DFT results

HSE06 run on Zn2SSe in R3m, (11-20) surface, 7.9 Å film finished: computed energy band gap = 3.19 eV
PBE run on cubic AsB, (110) surface plane, 11.9 Å film finished: computed energy band gap = 0.20 eV [lab value: AsB (cubic, F-43m): band gap = 2.1 eV (single crystal, (110) face, approximate, interior of cleaved surface, p-type, possible tip-induced band bending, scanning tunnelling spectroscopy)]